r²SCAN run on ilmenite-type zinc metasilicate, (0001) surface plane, Zn termination above 3 O finished: computed surface band gap = 4.43 eV
r²SCAN run on Ba3Rh(CN)3 in P63/m, (0001) surface, ending in Ba3Rh(CN)3 over Ba3Rh(CN)3 finished: computed surface band gap = 0.00 eV
r²SCAN run on LaP₅ (lanthanum pentaphosphide) in P2₁/m, (0 0 1) surface plane, La termination above P finished: computed surface band gap = 0.31 eV
r2SCAN+U run on SnVSbO₆ in P4₂nm, (1 1 0) surface plane, 3 O termination above Sn₂V₂Sb₂O₆ finished: computed surface band gap = 1.14 eV
r2SCAN+U run on Ba₂MnB₆O₁₂ in R3̄, (011̄5) surface plane, O termination above O, O and B finished: computed surface band gap = 3.23 eV
r²SCAN run on reidite (ZrSiO4) in I41/a, (101) surface, ending in ZrO over O finished: computed surface band gap = 4.10 eV
r²SCAN run on PuOF in P4/nmm, (001) surface, ending in F over Pu finished: computed surface band gap = 0.56 eV
r2SCAN+rVV10 run on Mg3Sb2 in P-3m1, (01-11) surface, ending in Sb over Mg finished: computed surface band gap = 0.56 eV